r2SCAN on r2SCAN+rVV10 geometries run on Ce substituting for Zr at the 180° domain wall on (010) in ferroelectric orthorhombic (Pca2_1) ZrO2, tetragonal order parameter of opposite sign on the two sides, polar layers in registry, local Pbca stacking, charge q = 0, defect at (0, 0, 0) referred to the nonpolar parent cell, 54 Å² of wall per defect (remark: not checked against measurements) finished: energy of attraction between the defect and the domain wall (negative if they repel) = 0.017 eV, magnitude of the defect energy difference between the two domains = 0.000 eV
r2SCAN on r2SCAN+rVV10 geometries run on Mn replacing Al at the 180° (11-20) DW in wurtzite-phase AlN, armchair-oriented inversion boundary, net defect charge -1 e, 107 Å² of interface per defect (remark: not checked against measurements; uncorrected for its images' field, which can attract the wall) finished: energy of attraction between the defect and the domain wall (negative if they repel) = 0.020 eV, magnitude of the defect energy difference between the two domains = 0.000 eV
PBEsol on r2SCAN+rVV10 geometries run on Al substituting for Hf at the 180° domain wall on (010) in ferroelectric orthorhombic (Pca2_1) HfO2, tetragonal pattern retained, polar layers in registry, -2% biaxial strain perpendicular to the polar axis, charge state -1, defect at fractional (0, 0, 0) of the non-polar parent, 52 Å² of wall area per defect (remark: not checked against measurements; the wall slides freely from some places; the wall is held partway through a step, so it depends on the defects' spacing; uncorrected for its images' field, which can attract the wall) finished: energy of attraction between the defect and the domain wall (negative if they repel) = 0.239 eV